{"compound": "β-silicon nitride", "system": "point defect Ir_Si, defects of charge +1 at 1×10²⁰ cm⁻³, no scattering by free electrons or holes, mean over crystal directions", "method": "r²SCAN + T-matrix and Boltzmann transport", "remark": "this method missed its lab check on dopants that give free carriers; the defect's scattering is probably a little low; this method makes the pure crystal's conductivity far too high", "added thermal resistivity at 300 K [m K/kW]": 14}